LAK on r2SCAN+rVV10 geometries predicts that γ-polytype InSe (R3m) where As occupies 3.12% of the Se sites, dopant density 5.3 × 10²⁰ cm⁻³ (bulk layered crystal, periodic array of neutral dopants, site beside 3 In (in its layer's lower half, along z), at the undoped r2SCAN+rVV10 lattice, site symmetry 3m, no spin-orbit coupling) (remark: not checked against measurements; another form is close in energy, and other methods may prefer it) has a fraction of spectral weight remaining in the unfolded band at the Fermi surface (FS) of 67 %, a proportion of the band's wavefunction weight on As sites at E = E_F of 15 % and a percentage contribution of the replaced atom to the undoped band at the Fermi level of 2.2 %. r²SCAN gives Re at the fcc Cu Σ5 (210)[001] symmetric tilt GB (one solute atom per 0.86 nm²) (remark: only its sign was checked against measurements) an effect of solute on work of separation, per solute atom, Rice-Wang (positive = cohesion-enhancing, negative = embrittling), without solute rearrangement to other surface sites of 1.36 eV and a segregation-induced change in ideal work of fracture per unit area, solute staying at its as-cleaved site of 0.25 J m-2. optB88-vdW on rev-vdW-DF2 geometries predicts that an ordered monolayer of the thiol C12H23F3S (R-SH → RS* + H*, R = 12,12,12-trifluorododecyl, H* on a surface anion) on bare ZnO(10-10) in the wurtzite structure (2.98 molecules per nm², 1 per cell) (remark: not checked against measurements) has an average reaction energy per adsorbate (uncoated surface and gas as reference, negative = favourable) of -3.33 eV. LAK on r2SCAN geometries predicts that a Ga atom (bonded to 4 O; 3.19 Å from the defect) at interstitial H (charge -1; as a hydroxyl; nearest metals Ga at 2.4 Å, In at 2.7 Å, In at 2.8 Å, Ga at 2.8 Å and In at 3.0 Å) in amorphous InGaO_x (In/Ga = 2/1) (remark: such values missed their lab check; a learned potential made the glass; it may ionize in a larger cell; metals trap two of the electrons, and in HSE06 such forms are almost never as stable as charge +1) has a nuclear quadrupole coupling constant C_Q of ⁷¹Ga of -21.4 MHz.